DFT (r2SCAN) predicts that YGeO [P4/nmm, tetragonal] has a K_0 of 81 GPa. DFT (r2SCAN) predicts that the (010) surface of Ba4ZnO [Cmcm] has a WF of 2.38 eV. hybrid DFT (HSE06) gives Pb3GeTe4 [P4/mmm] a calculated electronic band gap of 0.91 eV. Boltzmann equation in r2SCAN+U predicts that MgV4O10 [P-1, triclinic] (remark: without scattering by spins) has a lattice thermal conductivity anisotropy κ_max/κ_min at room temperature (r2SCAN+U, BTE) of 1.52, a lowest directional κ_L at room temperature (r²SCAN+U) of 7.00 W/m·K and a r2SCAN+U BTE lattice thermal conductivity κ_lat at room temperature, averaged over x, y and z of 9.01 W/m·K. r2SCANh, of the electrons alone, at long wavelengths gives Bi(N3)3 [P-1, triclinic] a birefringence δ of 0.208 and a refractive index of 1.982. DFT (r2SCAN) predicts that the (100) surface of smirnite (Bi2O2(TeO3)) has an ionisation energy of 5.73 eV. r2SCAN+rVV10 gives AgCdInS3 [Cm, monoclinic] a magnetization M of 0.00 μ_B/atom. r2SCAN with spin-orbit coupling predicts that ZnSnSb2 [I-42d, tetragonal] has a signed inversion gap at the r2SCAN level (positive if normal, negative if inverted) of 0.06 eV. DFT (r2SCAN) gives the (10-14) surface of KDyTe2 [R-3m, rhombohedral] a surface energy per unit area of 0.31 J m⁻². DFT (r2SCAN) predicts that the (105) surface of CaCo2Si2 [I4/mmm] (no spin) has a surface energy per unit area of 1.63 J m⁻². DFT (r2SCAN) gives Tl5SbO5 [Cmc21, orthorhombic] a magnetization M of 0.00 μ_B/atom. hybrid DFT (HSE06) predicts that Cu2GeSeS2 [Imm2, orthorhombic] has a largest principal value of the lattice thermal conductivity tensor at room temperature (HSE06, phonon BTE) of 4.20 W/m·K. DFT (r2SCAN) predicts that ordered Hg0.5Cd0.5Se0.5S0.5 [I212121, orthorhombic] has a K_0 of 55 GPa. r2SCAN with the coupling to phonons gives ScTi2N3 [Immm, orthorhombic] a Sommerfeld coefficient γ (r2SCAN, SOC-corrected where applicable) of 7.40 mJ/(mol K²). perturbation theory (r2SCAN) predicts that Ga4SiSb2Te [I-42m, tetragonal] has an ε_∞ (AMSET input) of 13.5. derived from AMSET without the carriers' screening of phonons (r2SCAN's bands fitted to HSE06's, with spin-orbit coupling), and from the phonons' Boltzmann equation (r2SCAN) gives LaHfSbO6 [P312, trigonal] an n-type zT_max at 600 K with κ_lat extrapolated from 300 K of 0.0268. phonons at Γ and the response to a field (r2SCAN) gives Mg2AsN3 [Cmc21, orthorhombic] a zero-frequency dielectric constant ε(0) given to AMSET of 8.6 and an effective polar-optical-phonon (POP) energy of 89 meV. DFT (r2SCAN) predicts that AgZn2InS4 [I-42m, tetragonal] has a maximum directional lattice thermal conductivity at room temperature from the Boltzmann transport equation with r2SCAN of 3.96 W/m·K. a learned potential, harmonic, on a structure that the potential relaxed and DFT didn't gives Sr3Nb2O8 [R-3m, rhombohedral] a wavenumber of the lowest-lying q = 0 optical phonon computed with an ML potential (negative for an unstable mode) of -113 cm^-1, a highest zone-centre mode wavenumber from an ML force field neglecting LO/TO splitting of 889 cm^-1, a lowest phonon frequency at cell-doubling wavevectors from a machine-learning potential (negative if imaginary) of -113 cm^-1, a MLIP minimum phonon frequency ω_min (negative if imaginary, otherwise 0) of -113 cm^-1 and a highest phonon wavenumber calculated with a machine-learning force field of 948 cm^-1. r2SCAN+rVV10 gives MnIrO4 [Cmmm] an atomic volume of 10.0 Å^3/atom. r2SCAN+rVV10, from the optical spectrum predicts that Bi3PS2 [C2/c, monoclinic] has a conduction-electron plasma energy of 5.08 eV. phonons alone in r2SCAN, at 300 K predicts that L12 MgAg3 [Pm-3m] has an electron mean free path λ at room temperature (r2SCAN) of 28.5 nm. DFT (r2SCAN) gives Ba3SeO6 [R-3, rhombohedral] a K_0 of 106 GPa. DFT (r2SCAN) gives chalcopyrite BeGeP2 a maximum directional lattice thermal conductivity at room temperature from the Boltzmann transport equation with r2SCAN of 69.90 W/m·K.